First-principles data

## In₂SeS (space group No. 19)
r²SCAN+rVV10 results
E_form: -0.66 eV per atom

## Na2CaSiS4 (space group P21212)
HSE06 results
E_form: -1.40 eV per atom

## GeTe (space group No. 62)
r²SCAN+rVV10 results
E_form: -0.01 eV per atom
expt.: GeTe (R3m): formation enthalpy -7.8 kcal/mol (298 K)

## TiF₂ (space group No. 194)
optB86b-vdW results
E_form: -3.00 eV per atom

## CaAlN (space group No. 129)
r²SCAN results
E_form: -0.94 eV per atom

## BiTe2 (space group C2/m)
r²SCAN+rVV10 results
E_form: -0.06 eV per atom

## La₂ScAlO₆ (space group No. 14)
r²SCAN results
E_form: -3.71 eV per atom

## V₃O₇ (space group No. 139)
r²SCAN results
E_form: -2.53 eV per atom
expt.: V3O7 (C2/c): formation enthalpy -2327.9 kJ/mol, or -2.4127 eV/atom (298 K)

## TlCuCdTe₂ (space group No. 62)
r²SCAN results
E_form: -0.31 eV per atom

## Be2ThB2O7 (space group Pmn21)
r²SCAN+rVV10 results
E_form: -3.15 eV per atom

## CsTi2SbO6 (space group P-1)
r²SCAN results
E_form: -2.66 eV per atom

## RuBe₃ (space group No. 107)
r²SCAN results
E_form: -0.36 eV per atom